With r2SCAN on r2SCAN+rVV10 geometries, we obtain for a C atom (in a molecule with no bond to the surface; bonded to 3 C and Ru; one of 2 alike) of intact adsorbed Ru(EtCp)2 on bare, unpassivated (100) MgO (adsorbate coverage of 0.71 per nm²) a Bader charge of C (ground state) of -0.17 e, a Bader charge of C (with the core hole, counting its charge) of -1.21 e and an adsorbate's gain of Bader electrons with the core hole (which overstates the charge transfer) of 0.07.
With DD-PBE0 on HSE06 geometries, we obtain for a Ga antisite on the As site paired with S substituting for As in zinc-blende GaAs (charge 0, spin 1/2, about C1 symmetry, nucleus: As with 4 Ga at 2.45 to 2.49 Å, 3.94 Å from the atom with the most spin) (remark: sensitive to the k-mesh; the sign means little, as η is near 1) a quadrupole coupling eQVzz/h of ⁷⁵As of -18.7 MHz.